Computed values

Q: What does r2SCAN give for the ZrO<sub>2</sub>–crystalline W<sub>3</sub>TiN<sub>4</sub> interface, interfacial oxygen 7 nm⁻² (remark: a learned potential made the glass)?
A: The separated-electrode WF is 6.663 eV.

Task: estimate the r2SCAN result for the ZrO<sub>2</sub>–largely disordered Ir<sub>3</sub>Sr interface, interfacial oxygen 4.5 nm⁻² (remark: a learned potential made the glass).
Answer: separated-electrode WF 3.220 eV

Task: estimate the r2SCAN result for the Al<sub>2</sub>O<sub>3</sub>–HfMo interface (remark: a learned potential made the glass).
Answer: separated-electrode WF 3.552 eV and W<sub>sep</sub> (unrelaxed) 3.662 J m⁻²

Task: estimate the r2SCAN result for crystalline Nb3ZrN4 on amorphous ZrO2 with 4.5 O/nm² between them (remark: a learned potential made the glass).
Answer: separated-electrode WF 5.845 eV

Task: estimate the r2SCAN result for the HfO<sub>2</sub>–crystalline TaTi interface, interfacial oxygen 7 nm⁻² (remark: a learned potential made the glass).
Answer: separated-electrode WF 4.175 eV and W<sub>sep</sub> (unrelaxed) 2.089 J m⁻²

Q: What does r2SCAN give for the HfO<sub>2</sub>–crystalline HfZrC<sub>2</sub> interface, interfacial oxygen 2 nm⁻² (remark: a learned potential made the glass)?
A: The separated-electrode WF is 4.611 eV and the W<sub>sep</sub> (unrelaxed) is 3.425 J m⁻².

Task: estimate the r2SCAN result for the HfO<sub>2</sub>–largely disordered Ba<sub>3</sub>Re interface, interfacial oxygen 7 nm⁻² (remark: a learned potential made the glass).
Answer: separated-electrode WF 2.553 eV

Task: estimate the r2SCAN result for the ZrO<sub>2</sub>–crystalline Ir interface (remark: a learned potential made the glass).
Answer: separated-electrode WF 5.535 eV and W<sub>sep</sub> (unrelaxed) 1.370 J m⁻²

Task: estimate the r2SCAN result for the ZrO<sub>2</sub>–crystalline Ir<sub>3</sub>Ru interface (remark: a learned potential made the glass).
Answer: separated-electrode WF 5.346 eV and W<sub>sep</sub> (unrelaxed) 1.537 J m⁻²

Task: estimate the r2SCAN result for the HfSiO<sub>4</sub>–Ba<sub>3</sub>Ni interface (remark: a learned potential made the glass).
Answer: separated-electrode WF 2.286 eV

Task: estimate the r2SCAN result for the Al<sub>2</sub>O<sub>3</sub>–crystalline Y interface, interfacial oxygen 2 nm⁻² (remark: a learned potential made the glass).
Answer: separated-electrode WF 3.137 eV and W<sub>sep</sub> (unrelaxed) 4.592 J m⁻²

Task: estimate the r2SCAN result for the HfO<sub>2</sub>–Mo<sub>3</sub>Cd interface (remark: a learned potential made the glass).
Answer: separated-electrode WF 3.983 eV and W<sub>sep</sub> (unrelaxed) 1.227 J m⁻²

Task: estimate the r2SCAN result for the ZrO<sub>2</sub>–crystalline Ag<sub>3</sub>Ni interface, interfacial oxygen 4.5 nm⁻² (remark: a learned potential made the glass).
Answer: separated-electrode WF 5.488 eV and W<sub>sep</sub> (unrelaxed) 2.523 J m⁻²

Q: What does r2SCAN give for crystalline W3ZrN4 on amorphous ZrO2 with 2 O/nm² between them (remark: a learned potential made the glass)?
A: The separated-electrode WF is 4.980 eV and the W<sub>sep</sub> (unrelaxed) is 4.046 J m⁻².

Q: What does r2SCAN give for the Al<sub>2</sub>O<sub>3</sub>–crystalline Hf<sub>3</sub>AlC<sub>4</sub> interface, interfacial oxygen 2 nm⁻² (remark: a learned potential made the glass)?
A: The separated-electrode WF is 4.464 eV and the W<sub>sep</sub> (unrelaxed) is 3.262 J m⁻².

Task: estimate the r2SCAN result for the HfO<sub>2</sub>–crystalline AlW interface, interfacial oxygen 2 nm⁻² (remark: a learned potential made the glass).
Answer: separated-electrode WF 4.754 eV and W<sub>sep</sub> (unrelaxed) 3.234 J m⁻²